Simulation summary

magnesium oxide, carbon interstitial defect, charge state 0, 2 unpaired spins by r2SCAN meta-GGA → smallest eigenvalue of the on-site force-constant matrix of C 11.5 eV/Å², intermediate principal value of the onsite force-constant tensor Φ_ii of the carbon atom 11.5 eV/Å², largest eigenvalue of the on-site force-constant matrix of C 61.3 eV/Å²
zinc-blende GaAs [F-43m], C on Ga's site, charge -1 by HSE06 hybrid DFT (remark: from a small supercell, whose images affect the defect strongly; the force constants are rough) → direction-independent on-site spring constant k of carbon 8.8 eV/Å²
corundum (aluminum oxide), carbon replacing aluminum, q = 0, 1 unpaired e⁻, off-site C by r2SCAN meta-GGA → smallest eigenvalue of the on-site force-constant matrix of C 14.9 eV/Å², intermediate principal value of the onsite force-constant tensor Φ_ii of the carbon atom 39.0 eV/Å², largest eigenvalue of the on-site force-constant matrix of C 39.0 eV/Å²
c-boron nitride, carbon replacing boron, in the q = +1 charge state by HSE06 hybrid DFT → direction-independent on-site spring constant k of carbon 43.0 eV/Å²
wurtzite AlN [P63mc], C on N's site, neutral, 1 unpaired electron by HSE06 hybrid DFT (remark: from a small supercell, whose images affect the defect strongly) → smallest eigenvalue of the on-site force-constant matrix of C 13.4 eV/Å², intermediate principal value of the onsite force-constant tensor Φ_ii of the carbon atom 17.0 eV/Å², largest eigenvalue of the on-site force-constant matrix of C 21.2 eV/Å²
cubic boron arsenide, carbon replacing boron, in the q = +1 charge state by HSE06 hybrid DFT → direction-independent on-site spring constant k of carbon 17.7 eV/Å²